DFT results

Compound; System; Functional; Remark; ¹⁷O quadrupolar coupling constant C_Q [MHz]; Electric field gradient asymmetry parameter
amorphous InGaZnO4; "O atom (bonded to 1 In, 1 Ga and 1 Zn; 2.97 Å from the defect) at an O vacancy holding one H (charge -1; as H on metal; the missing O was bonded to 3 In and 1 Zn; nearest metals In at 2.1 Å, Zn at 2.3 Å, In at 2.5 Å, In at 2.8 Å and Ga at 3.0 Å)"; DFT (r2SCAN); "such values missed their lab check; a learned potential made the glass; it may ionize in a larger cell; metals trap two of the electrons, and in HSE06 such forms are almost never as stable as charge +1; includes a lasting rearrangement of the glass"; 4.10; 0.74